First-principles data

CaYLiS3 (C2/m); GAM (remark: doubtful: it includes the strain energy of another functional's geometry); ΔH$_f$: -1.58 eV/atom